DFT results

PET-OMat-S (machine-learned potential) run on tetragonal chromium hafnium nitride CrHfN₂ in P4/mmm finished: elastic constant C44 = 92.01 GPa, Poisson's ratio (Hill) = 0.256, longitudinal wave velocity of the polycrystalline aggregate = 6.197 km s⁻¹, aggregate shear-wave velocity V_S = 3.547 km s⁻¹, Debye temperature from elastic wave velocities = 534.3 K